amorphous SiO2 with 4.1 OH per nm², reaction OH* + Hacac → acac* + H2O (Hacac = acetylacetone (enol)), 1.45 nm² cell, gas at 10 Pa / transition-state theory on rev-vdW-DF2//r²SCAN+rVV10 (remark: this method missed its lab check on sticking probabilities; a higher saddle may lie on the way; one patch of a glass that a learned potential made; the slab has a lower form) / activation energy for reaction out of the adsorbed state from the Arrhenius equation at 250 °C 1.35 eV / log10 k_fwd (k_fwd in s⁻¹, adsorbed reactant) at 250 °C -1.2 / log10 of the reverse rate constant in s⁻¹ at 250 °C 10.5 / log10 of the fraction of impinging molecules that react at 250 °C -9.9